amorphous-phase HfO2, θ(F) = 6.7 nm⁻², reaction Hf* + 4 F* + 3 Hacac(g) → Hf vacancy + HfF(acac)3(g) + 3 HF(g) at a top Hf atom (originally bonded to 5 F and 1 O), periodic surface cell, 1.19 nm² in area
functional: RPBE//r2SCAN+rVV10
remark: r2SCAN+rVV10 missed its lab check on which materials etch; one patch of a glass that a learned potential made; the surface is metastable, as it has a lower form
ΔE_overall per atom removed: 2.49 eV

amorphous Si40C44H60 (SiC:H, [H] = 42 at.%), reaction Si-C + H2 → Si-H + H-C of one molecule with one Si-C bond, at one 1.94 Å bond picked for a low transition state, with the attacked Si bonded to 3 C and 1 Si, and the leaving C to 1 H and 3 Si at angles of 105°, 111° and 112° to the bond
functional: PBE0-D3(BJ) on r2SCAN+rVV10 geometries
remark: barely checked against measurements; the glass is a bond-switching model; other bonds change too; probably about 0.2 eV too low, to judge by coupled cluster on molecules
transition-state energy relative to the gas-phase molecule and pristine glass: 1.92 eV
barrier to reaction from the molecule's energetically most favourable state beside the bond: 1.32 eV